Er$_{2}$OsIr(113) surface in P4/mmm, #123 by r2SCAN -> surface energy per unit area 1.90 J/m^2